DFT results

| compound | space group | case | method | remark | total magnetic moment per atom [μB per atom] |
|---|---|---|---|---|---|
| CoNiInSb | Pmma | +3% biaxial strain in the (100) plane | rMS-RPBEl | - | 0.26 |
| TiFe2Cd | P4/mmm | - | HSE06 | doubtful | 1.05 |
| Mn7S2Te5 | R3m | - | r²SCAN | - | 2.50 |
| SrCrS2 | P4/nmm | - | r²SCAN | - | 1.00 |
| Fe9Ge | C2/m | spins ferromagnetic | GGA-PBEsol | - | 1.93 |
| double perovskite Ba2CuOsO6 | - | - | OFR2 | - | 0.19 |
| C8H32B6CrO2 | P21/c | at 1.5 GPa | r²SCAN | not the ground state; doubtful: the cells may be in different spin or electronic states, so their differences needn't come from the stated change | 0.04 |
| PdNi5 | P-62m | - | GGA-PBEsol | - | 0.59 |